First-principles data

| Crystal | Symmetry | Theory | E_f [eV per atom] | measured |
|---|---|---|---|---|
| Ba₃LaWAs₅ | P1̄, No. 2 | r2SCAN | -1.13 | - |
| Cs₉In₅Si₇O₂₆ | R3, No. 146 | r2SCANh | -2.41 | - |
| SrMn₃Sb₂O₉ | P6₃/mcm, No. 193 | r2SCAN+U | -1.87 | - |
| ordered Zr₀.₅Ti₀.₅CrGe | P6̄2m, No. 189 | r2SCAN | -0.49 | - |
| Cr2Mn4GeSiC2 | Amm2 | r2SCAN | -0.15 | - |
| LiCr₅Si₈O₂₄ | P1̄, No. 2 | r2SCAN+U+rVV10 | -2.79 | - |
| MgV2S3 | R-3c | r2SCAN | -1.41 | - |
| CuAlSn₂As₄ | I4̄, No. 82 | r2SCAN | -0.23 | - |
| Fe₄ZnSi₃ | Im3̄m, No. 229 | PBEsol | -0.42 | - |
| Ba₂Sb₂Te₅ | P2₁/c, No. 14 | r2SCAN | -1.00 | - |
| Li₂Zn₃P₂H₂ | P2₁, No. 4 | r2SCAN | -0.38 | - |
| YNiBi | Pnma | r2SCAN | -0.59 | - |
| Ni₂In₂O₅ | C2/c, No. 15 | r2SCAN+U | -1.55 | - |
| BN | R3m | HSE06+D3 | -1.37 | BN (hexagonal, P63/mmc): formation enthalpy = -60.2 kcal/mol (298 K, fluorine combustion calorimetry) |
| Ba₄CoS₅ | P2₁/c, No. 14 | r2SCAN | -2.03 | - |
| Al₂HfSe₅ | P2₁/m, No. 11 | r2SCAN+rVV10 | -1.14 | - |
| Fe₂O₃·5H₂O | C2, No. 5 | r2SCAN+U+rVV10 | -1.16 | - |
| CuV₄O₁₁ | Cm, No. 8 | r2SCAN+U | -2.09 | - |
| La3Si3Sb | Immm | r2SCAN | -0.90 | - |
| V2Mn3Al | P-3m1 | LDA | -0.28 | - |
| HfTa₂Sn₃ | P2₁2₁2₁, No. 19 | r2SCAN | -0.06 | - |
| VWS8 | P1 | r2SCAN+D4 | -0.55 | - |
| Zr₆O₂N | Pnnm, No. 58 | r2SCAN | -1.76 | - |
| Ba2As | I4/mmm | r2SCAN+rVV10 | -1.11 | - |